First-principles data

Ti5S4Se6 (Cm), Cm order with 47% unlike pairs by vdW-DF-C09 (remark: doubtful: it includes the strain energy of another functional's geometry) => energy relative to the C2/m ordering with 53% unlike pairs -1.983 meV per atom